First-principles data

Compound	Space group	Case	Functional	Remark	Result
rhombohedral Sr3W2O9	#167	-	HSE06 hybrid DFT	-	theoretical least direct gap 4.24 eV; theoretical band gap with spin-orbit coupling 4.15 eV; density 7.12 g/cm³; energy above competing phases 31 meV/atom
tetragonal Hg3BeTe4(001) surface	#121	-	r2SCAN+rVV10	-	ionization energy 5.08 eV
tetragonal Bi3O2S3	#139	-	HSEsol	-	formation energy -0.72 eV/atom
RbUO3	Pm-3m	-	HSE06 hybrid DFT	-	theoretical band gap 3.73 eV
orthorhombic ScSbTe3	#62	-	r2SCAN+rVV10 with the gap of HSE06, with independent particles	-	film's extinction coefficient k at 193 nm 1.43; film's refractive index n at 193 nm 1.22
monoclinic SnO(SO4)	#15	-	the Bethe-Salpeter equation (on r2SCAN's bands)	-	binding energy of the lowest singlet exciton by the Bethe-Salpeter equation 1.168 eV; height of the lowest singlet exciton above the lowest triplet 342.9 meV; best-polarised oscillator strength of the first bright exciton 1.8 per nm³; total oscillator strength of the first bright exciton 0.59 per nm³; separation of the lowest singlet from the first that isn't dark 331 meV; height of the first bright exciton above the lowest singlet 331 meV
TaON	C2/m	-	r2SCAN meta-GGA	-	formation energy -2.14 eV/atom
Bi2WO6	Aea2	gap: HSE06, wavelength: 589, thickness: 500	r2SCAN with spin-orbit coupling, by independent particles and with the shift to HSE06's gap, where absorption reaches 1 per μm	0.51 eV above the gap	photon energy at which absorption reaches 1 per μm with spin-orbit coupling 3.77 eV
tetragonal CuHg2AlSe4	#82	-	HSE06 with spin-orbit coupling	-	inversion energy by HSE06 (negative if inverted) 0.81 eV; band gap by HSE06 with spin-orbit coupling 0.79 eV; topological band gap by HSE06 0.00 eV
monoclinic AgZnInSe3	#8	start: r²SCAN, carriers: holes	G0W0@r2SCAN	or more	hole mass by G0W0, in the heaviest direction 50 mₑ
monoclinic LiMn3Cl8	#12	-	r2SCAN+rVV10	-	density 2.92 g/cm³; energy above competing phases 5 meV/atom; cohesive energy 3.52 eV/atom
trigonal LiSc3Ru2	#164	-	r2SCAN meta-GGA	-	net magnetic moment 0.00 μB/atom